{"compound": "a-Si3N4", "system": "reaction Si-N + NH3 → Si-NH2 + H-N of one molecule with one Si-N bond, at one 1.65 Å bond picked for a low transition state and for a low product, with the attacked Si bonded to 4 N, and the leaving N to 3 Si at angles of 118° and 132° to the bond, in the product", "method": "r2SCAN+rVV10", "remark": "a learned potential made the glass; the attacked bond doesn't fully break", "distance between the attacked Si and the leaving N [Å]": 1.78, "Si···N separation of the attacked centre and the guest molecule's N [Å]": 1.73, "separation of the migrating hydrogen from the molecule-derived nitrogen [Å]": 2.24, "N···H distance (leaving atom to transferred atom) [Å]": 1.02}
{"compound": "a-Si2N2O", "system": "reaction Si-N + NH3 → Si-NH2 + H-N of one molecule with one Si-N bond, at the product geometry, for one 1.72 Å bond chosen as representative, which had 4 N around the attacked Si and 3 Si around the leaving N, at 118° and 128° to the bond", "method": "r2SCAN+rVV10", "remark": "a learned potential made the glass; other bonds change too; the attacked bond doesn't fully break", "distance between the attacked Si and the leaving N [Å]": 1.96, "Si···N separation of the attacked centre and the guest molecule's N [Å]": 1.80, "separation of the migrating hydrogen from the molecule-derived nitrogen [Å]": 3.24, "N···H distance (leaving atom to transferred atom) [Å]": 1.03}
{"compound": "a-SiN:H with 20 at.% H (Si44N62H26 model)", "system": "reaction Si-N + HBr → Si-Br + H-N of one molecule with one Si-N bond, at the product geometry, for one 1.74 Å bond chosen as representative, which had 4 N around the attacked Si and 3 Si around the leaving N, at 116° and 126° to the bond", "method": "r2SCAN+rVV10", "remark": "the glass is a bond-switching model; the molecule splits at another bond first", "distance between the attacked Si and the leaving N [Å]": 2.90, "Si···Br separation of the attacked centre and the guest molecule's Br [Å]": 2.29, "separation of the migrating hydrogen from the molecule-derived bromine [Å]": 4.76, "N···H distance (leaving atom to transferred atom) [Å]": 1.02}
{"compound": "amorphous SiCN:H with a hydrogen content of 39 at.% (simulation cell Si36N22C28H54)", "system": "reaction Si-N + H2S → Si-SH + H-N of one molecule with one Si-N bond, at one 1.79 Å bond picked for a low product, with the attacked Si bonded to 4 N, and the leaving N to 3 Si at angles of 112° and 127° to the bond, in the product", "method": "r2SCAN+rVV10", "remark": "the glass is a bond-switching model", "distance between the attacked Si and the leaving N [Å]": 3.22, "Si···S separation of the attacked centre and the guest molecule's S [Å]": 2.19, "separation of the migrating hydrogen from the molecule-derived sulfur [Å]": 5.02, "N···H distance (leaving atom to transferred atom) [Å]": 1.01}
{"compound": "non-crystalline SiOCN with 11 atom % H (represented by Si40O40N18C10H14)", "system": "reaction Si-N + HCl → Si-Cl + H-N of one molecule with one Si-N bond, at one 1.81 Å bond picked as typical, with the attacked Si bonded to 2 O and 2 N, and the leaving N to 3 Si at angles of 106° and 127° to the bond, with the molecule beside it, before it reacts", "method": "r2SCAN+rVV10", "remark": "the glass is a bond-switching model", "distance between the attacked Si and the leaving N [Å]": 1.80, "Si···Cl separation of the attacked centre and the guest molecule's Cl [Å]": 4.69, "separation of the migrating hydrogen from the molecule-derived chlorine [Å]": 1.30, "N···H distance (leaving atom to transferred atom) [Å]": 3.73}
{"compound": "silicon-rich hydrogenated amorphous silicon nitride (SiN:H) with 13% H (modelled as Si52N56H16)", "system": "reaction Si-N + NH3 → Si-NH2 + H-N of one molecule with one Si-N bond, at one 1.75 Å bond picked as typical, with the attacked Si bonded to 4 N, and the leaving N to 3 Si at angles of 118° and 127° to the bond, in the product", "method": "r2SCAN+rVV10", "remark": "the glass is a bond-switching model; the attacked bond doesn't fully break", "distance between the attacked Si and the leaving N [Å]": 1.94, "Si···N separation of the attacked centre and the guest molecule's N [Å]": 1.75, "separation of the migrating hydrogen from the molecule-derived nitrogen [Å]": 3.33, "N···H distance (leaving atom to transferred atom) [Å]": 1.03}
{"compound": "a-Hf2Si2O5N2", "system": "reaction Si-N + HF → Si-F + H-N of one molecule with one Si-N bond, at one 1.7 Å bond picked as typical, with the attacked Si bonded to 2 O and 2 N, and the leaving N to 3 Si at angles of 122° and 123° to the bond, with the molecule beside it, before it reacts", "method": "r2SCAN+rVV10", "remark": "a learned potential made the glass; other bonds change too", "distance between the attacked Si and the leaving N [Å]": 1.70, "Si···F separation of the attacked centre and the guest molecule's F [Å]": 4.87, "separation of the migrating hydrogen from the molecule-derived fluorine [Å]": 0.96, "N···H distance (leaving atom to transferred atom) [Å]": 4.81}
{"compound": "non-crystalline SiBCN with 8 atom % H (represented by Si28B24N54C8H10)", "system": "reaction Si-N + NH3 → Si-NH2 + H-N of one molecule with one Si-N bond, at one 1.84 Å bond picked for a low transition state and for a low product, with the attacked Si bonded to 4 N, and the leaving N to 3 Si at angles of 108° and 129° to the bond, with the molecule beside it, before it reacts", "method": "r2SCAN+rVV10", "remark": "the glass is a bond-switching model", "distance between the attacked Si and the leaving N [Å]": 1.90, "Si···N separation of the attacked centre and the guest molecule's N [Å]": 2.05, "separation of the migrating hydrogen from the molecule-derived nitrogen [Å]": 1.03, "N···H distance (leaving atom to transferred atom) [Å]": 2.95}
{"compound": "a-Si4O5N2", "system": "reaction Si-N + NH3 → Si-NH2 + H-N of one molecule with one Si-N bond, at one 1.71 Å bond picked as typical, with the attacked Si bonded to 1 O and 3 N, and the leaving N to 3 Si at angles of 113° and 119° to the bond, in the product", "method": "r2SCAN+rVV10", "remark": "a learned potential made the glass; the attacked bond doesn't fully break", "distance between the attacked Si and the leaving N [Å]": 1.94, "Si···N separation of the attacked centre and the guest molecule's N [Å]": 1.75, "separation of the migrating hydrogen from the molecule-derived nitrogen [Å]": 2.15, "N···H distance (leaving atom to transferred atom) [Å]": 1.03}